reactant complex of the gas-phase oxidative addition MoHCp(CO)2 + N2H4 → MoH(NH2)2Cp(CO)2, singlet state by ωB97X-D3(BJ) → N-N distance (bond that the reaction breaks) 1.43 Å, N-N Mayer bond order (bond that the reaction breaks) 1.07, Mo-N distance (shorter bond that the reaction forms) 2.26 Å, Mo-N Mayer bond order (shorter bond that the reaction forms) 0.42, Mo-N distance (longer bond that the reaction forms) 3.14 Å, Mo-N Mayer bond order (longer bond that the reaction forms) 0.00
NiSi (nickel silicide) in Pnma, #62, defect pair formed by two off-centre N-on-Ni substitutionals, MnP prototype, 96 atoms in the defect-free supercell by r2SCAN (remark: the two sharing one site, which wasn't tried, may be lower) → N-N distance (in the most stable configuration found) 2.60 Å